Compound  System  Functional  Remark  O K-edge XANES onset shift (same atom, with defect minus without) [eV]  E_centroid(with defect) − E_centroid(without defect) for the same atom's O K-edge absorption [eV]
amorphous InGaZnO4 of low density (5.24 g/cm³)  O atom (neighbours Ga at 1.85 Å (which has 4 O), Zn at 1.91 Å (3 O), Zn at 2.06 Å (4 O), Zn at 2.08 Å (3 O); 3.04 Å from the defect) at an O vacancy (charge 0; the missing O was bonded to 1 Ga and 3 Zn; nearest metals Ga at 1.6 Å, Zn at 1.7 Å, Zn at 2.5 Å, Zn at 2.6 Å and Zn at 3.7 Å)  r2SCAN with a full core hole  such values missed their lab check; a learned potential made the glass  -0.07  0.12